Calculated properties

DFT (PBEsol) run on zinc molybdate in P2/c, #13, gold incorporated on the molybdenum sublattice, substituted fraction x = 1/4 finished: substitution energy = 9.9 eV
hybrid DFT (HSE06) run on MgMnP in P4/nmm, #129, lead incorporated on the magnesium sublattice, substituted fraction x = 1/8 finished: substitution energy = 2.1 eV
DFT (PBEsol) run on CsPO2H2 in Pnma, N substituting for P, 1 in 8 finished: substitution energy = 4.4 eV
DFT (r2SCAN) run on ZrCoSi in Pnma, #62, gallium incorporated on the silicon sublattice, substituted fraction x = 1/8 finished: substitution energy = 1.0 eV